K2Zn(CN)4 in Fd-3m was studied in r2SCAN+D3, where its calculated least direct gap equals 6.62 eV. CsCl-type TlCl (at the r2SCAN+rVV10 geometry) was studied in HSE06, where its calculated least direct gap equals 2.73 eV. Measurements on it find a smallest direct gap of 3.41 eV (CsCl structure, 4.2 K, X6+ to X6-). ZrGeTe4 in Cmc21 was studied in HSEsol, where its calculated least direct gap equals 0.86 eV. Within B3LYP, NaVSi2O6 pyroxene is found to have a calculated least direct gap of 3.43 eV. TlPbI3 in Cmcm was studied in BEEF-vdW, where its calculated least direct gap equals 2.28 eV. Experiment gives it a band gap of 2.3 eV. rock-salt RbCl in Fm-3m was studied in r2SCAN0, where its calculated least direct gap equals 7.31 eV. Experiment gives it a band gap of 8.2 eV (rocksalt, 80 K, direct, Γ15(3/2)-Γ1 interband threshold, optical absorption). NaInO2 in R-3m (geometry: r2SCAN) was studied in DD-r2SCANH with spin-orbit coupling, where its calculated least direct gap equals 5.03 eV. In experiments on it, the band gap is 3.9 eV (powder). TbPO4 in I41/amd was studied in vdW-DF-cx (remark: 4f levels left out), where its calculated least direct gap equals 6.07 eV. benitoite (BaTiSi3O9) was studied in HSEsol, where its calculated least direct gap equals 5.21 eV. Within G0W0 from r2SCAN, plus r2SCAN's shift by spin-orbit coupling, Cs2MgSn3Se8 in P212121 (at the r2SCAN+rVV10 geometry) is found to have a calculated least direct gap of 2.62 eV. Experiment gives it a band gap of 1.92 eV (orthorhombic). rock-salt SrO was studied in optB86b-vdW, where its calculated least direct gap equals 3.39 eV. In the lab, it shows a smallest direct gap of 5.79 eV (NaCl structure, 2 K, at X). NaMgF3 in Pnma was studied in PBE0, where its calculated least direct gap equals 10.02 eV. Within CAM-B3LYP, rock-salt SnTe in Fm-3m (on the r2SCAN structure) is found to have a calculated least direct gap of 2.29 eV. Experimentally, it has a band gap of 0.3 eV (NaCl type). Within HSE06, KGaSnSe4 in I222 is found to have a calculated least direct gap of 2.83 eV. In the lab, KGaSnSe4 (γ, cubic, Pa-3) shows a band gap of 2.1 eV. Within mBJ, BaLa2In2Se7 in Pbam (on the r2SCAN+rVV10 structure) is found to have a calculated least direct gap of 1.46 eV. Within DD-r2SCANH with spin-orbit coupling, Tl3VS4 in I-43m (at the r2SCAN+rVV10 geometry) is found to have a calculated least direct gap of 2.87 eV. Experiment gives it a band gap of 1.76 eV (cubic, photoconductivity).